Calculated properties

According to optB88-vdW//rev-vdW-DF2, the reaction MoH2(EtCp)2* → MoH(EtCp)2* + H* on Mo(110) precovered with 1.7 (EtCp) per nm² (A = 1.75 nm²) (remark: the same calculation in rev-vdW-DF2 missed its lab check on clean surfaces' barriers) has an ETS relative to the gas-phase reactant of -3.70 eV and a transition-state destabilization relative to the clean surface, both energies referenced to the gas (positive = less stable) of 0.73 eV.
At the r2SCAN+rVV10 level, the band of the antisymmetric Mo-Cl stretch of Cl bonded to Mo (one mode per cell) at the reacting site before the step O-MoCl4* + SiH4 → O-MoHCl3* + SiH3Cl (earlier: MoCl5 binds at O-H and loses Cl as HCl) on low-cristobalite SiO2(101) (single-silanol coverage: 4.9 nm⁻²) (simulation cell of 1.6 nm²) (remark: not checked against measurements) shows an IR intensity per cell from the dynamic dipole normal to the surface of 0.4 km/mol.
According to harmonic transition-state theory on optB88-vdW//rev-vdW-DF2, the splitting of SiH3CH3* into CH3* and SiH3* on the silicon-terminated (10-12) face of NbSi2 already carrying 5.2 adsorbed iodine atoms per square nanometer (A = 1.53 nm²) (remark: the same calculation in rev-vdW-DF2 missed its lab check on clean surfaces' barriers; the surface itself rearranges; the layer rearranges into a higher form than its reference, and a lower one may exist; a lower path, on which other bonds change too, may exist) has a common logarithm of the reaction probability per surface collision from the gas phase at 300 °C, layer blocking not included of -19.2.
At the ωB97M-V//r2SCAN+rVV10 level, SiHMe3 adsorbed on fluorinated rutile TiO2(110), with 5.2 terminal F and 5.2 bridging F per nm² (coverage 0.87 per nm², intact) (remark: not checked against measurements; depends on the slab's thickness; the surface is metastable, as it has a lower form; at best metastable, as a reacted form is lower in r2SCAN+rVV10) shows an electronic adsorption energy ΔE_ads, exothermic negative of -0.36 eV.
According to DD-PBE0 on HSE06 geometries, the Al–Be complex (Al_B–Be_B) in h-boron nitride in P63/mmc, #194 (experimental lattice parameters, defect charge +1, spin state S = 1, approx. C1) has a total spin population on the Al atoms of 0.00 electrons, a total spin population on the B atoms of -0.06 electrons, a total spin population on the Be atoms of 0.00 electrons and a total spin population on the N atoms of 2.06 electrons.
At the r²SCAN level, an O atom (bonded to 2 In and 2 Ga at 1.88 to 2.39 Å) in amorphous In-Ga-Zn-O (In:Ga:Zn = 2:3:1) (no defects, quench #8) (remark: such values missed their lab check; a learned potential made the glass) shows a C_Q(¹⁷O) of 2.91 MHz and a quadrupole asymmetry parameter η of 0.81.
According to HSE06, an O vacancy near the interface of amorphous SiO2 on β-Ga2O3(-201) (6.1 Å into the β-Ga2O3 from interface 2, at a site bonded to 4 Ga) (remark: one site in one model) has a total spin moment in charge state +1 of 1 μ_B, a shortest Ga···Ga separation across the vacancy, charge state +1 of 3.22 Å and a largest Hirshfeld-projected spin on any one atom, an Ga atom, charge state +1 of 0.41 μ_B.
According to rev-vdW-DF2//r2SCAN+rVV10, the etch step *Zr + *OH + HBr(g) → *Zr-Br + H2O(g) (HBr turning OH into H2O; once the site has reacted with 1 HBr) on adsorbate-free monoclinic ZrO2(001) (in-plane cell area of 1.07 nm²) (remark: not checked against measurements; other bonds change too; the surface is metastable, as it has a lower form) has a ΔE (separated reactants → separated products) of -0.12 eV, a reaction energy from separated reactants to adsorbed products of -1.29 eV and an energy required to desorb the volatile reaction product of 1.17 eV.
At the HSE06//r2SCAN+rVV10 level, Si(110), with one H on each top Si atom, after replacing 2.4 H per nm² by I (1.25 nm² cell) (remark: r2SCAN+rVV10 missed its lab check on level shifts) shows a ΔV_vac relative to the unmodified surface, referenced to the bulk-like potential in the slab interior of 0.43 eV.
According to LAK with a full core hole on r2SCAN geometries, an O atom (of a hydroxyl; neighbours Zn at 2.05 Å (which has 4 O), In at 2.22 Å (5 O), In at 2.25 Å (6 O); H at 0.966 Å; 0.97 Å from the defect) at interstitial H (charge +1; as a hydroxyl; nearest metals Zn at 2.5 Å, In at 2.8 Å, In at 2.8 Å, Ga at 3.0 Å and In at 3.1 Å) in amorphous InGaZnO4 cooled from the melt at 270 K/ps (broadened by 1 eV, energy scale aligned to the experimental peak of ZnO) (remark: not checked against measurements; a learned potential made the glass) has a cross section at the 1st of 4 maxima in the O K-edge NEXAFS spectrum of 1.27 Mb, a σ_peak (O K-edge, 2nd of 4 peaks) of 1.15 Mb, a photoabsorption cross-section σ at the 3rd of 4 O K-edge peaks of 0.62 Mb and an oxygen K-edge X-ray absorption cross section at peak 4 of 4 of 0.46 Mb.
According to r2SCAN+rVV10//rev-vdW-DF2, Al(N(CH3)2)2 adsorbed on Al-terminated D023-ZrAl3(110) (remark: the same calculation in rev-vdW-DF2 missed its lab check) has a ΔE_form (ref. Al(s), CH4(g), NH3(g), H2(g)) of 1.50 eV.
At the LAK on r2SCAN geometries level, MgZnO2 (Pmc21) with 12.5% of the Mg sites occupied by Ce (2.6×10²¹ cm⁻³) (ordered alloy supercell, periodic charge-neutral doping, pristine r2SCAN lattice constants, SOC not included) (remark: not checked against measurements) shows a Bloch spectral weight of the unfolded band at the Fermi level EF of 73 %, a proportion of the band's wavefunction weight on Ce sites at E = EF of 25 % and a fraction of the band on the replaced host atom prior to doping, at the Fermi surface of 1.1 %.